DFT results

Q: What does PET-OMAD-S+D3(BJ) (machine-learned potential) give for hexagonal Ba3ReH7 (P6_3/mmc)?
A: The heat of formation is -0.42 eV atom⁻¹.

Q: What does PBE give for monoclinic ordered Hf0.5Zr0.5O2 (Pc) (remark: doubtful: it includes the strain energy of another functional's geometry)?
A: The heat of formation is -3.45 eV atom⁻¹.

Q: What does LDA give for tetragonal LaTiO2Se (P4/mmm)?
A: The heat of formation is -2.52 eV atom⁻¹.

Q: What does PBEsol give for WGeC2 (P3m1) (remark: doubtful: it includes the strain energy of another functional's geometry)?
A: The heat of formation is 0.61 eV atom⁻¹.

Task: estimate the PBE result for rhombohedral YSc2GaN4 (R3m).
Answer: heat of formation -1.30 eV atom⁻¹

Q: What does PET-OMat-S (machine-learned potential) give for orthorhombic W2Ni3Co3 (Amm2)?
A: The heat of formation is -0.07 eV atom⁻¹.

Task: estimate the BLYP result for monoclinic MgZn5O6 (Cm).
Answer: heat of formation -1.83 eV atom⁻¹

Q: What does PBEsol give for monoclinic PbPSe3 (P2_1/c) (remark: doubtful: it includes the strain energy of another functional's geometry)?
A: The heat of formation is -0.30 eV atom⁻¹.

Task: estimate the WC result for cubic ordered In0.25Ga0.75N (Pm-3m) (remark: doubtful: it includes the strain energy of another functional's geometry).
Answer: heat of formation 0.01 eV atom⁻¹

Q: What does PBEsol give for trigonal Hf3W3CN5 (P3m1) (remark: doubtful: it includes the strain energy of another functional's geometry)?
A: The heat of formation is -0.90 eV atom⁻¹.

Task: estimate the PBE+U result for SrNi2PbO6 (Amm2).
Answer: heat of formation -1.42 eV atom⁻¹

Q: What does PBE give for monoclinic Na2GeO2 (C2/c)?
A: The heat of formation is -1.24 eV atom⁻¹.